DFT results

According to HSE06, the point defect Mg_Ti in TiWRu3Co3 (P-4m2) (site fraction 1/4) has a DOS near EF (about ±0.4 eV) of 0.668 states/eV per atom.
According to optB88-vdW, Si substituting for Ge (4-fold site) in Ca2Ir4CuGe3 (C222) (1 in 9) has a DOS near EF (about ±0.4 eV) of 0.389 states/eV per atom.
At the HISS level, the point defect Tl_Al (site 2 of 4) in ScHf3Al8 (Cm) (site fraction 1/24) shows a DOS near EF (about ±0.4 eV) of 0.266 states/eV per atom.
At the LDA level, the neutral point defect Vac_Sn (site 1 of 6) in ordered Sn0.375Ge0.5625Si0.0625 (Cm) (cell size N_atoms = 32) shows a DOS near EF (about ±0.4 eV) of 0.200 states/eV per atom.